Computed values

Task: estimate the PBE result for the v_Co (q = 0) defect (4-fold site) in Hf4Co7Ge6 (Im-3m) (34-atom host supercell).
Answer: density of states within about 0.4 eV of the Fermi level 0.531 states/eV per atom